With PBEsol on HSE06 geometries, we obtain for Cu on Zn's site next to S on O's site in wurtzite ZnO (P63mc) (charge +1, spin 1, about Cs symmetry, nucleus: Zn with 3 O at 1.94 to 1.95 Å and 1 S at 2.29 Å, 3.72 Å from the atom with the most spin, mean of 2 alike) (remark: another electronic state than HSE06's; the isotropic part lacks core polarization) an isotropic hyperfine coupling constant of ⁶⁷Zn of -2.27 MHz and a Zn-67 anisotropic HFCC A<sub>dip</sub> (A∥ = A<sub>iso</sub> + 2A_dip) of -0.57 MHz.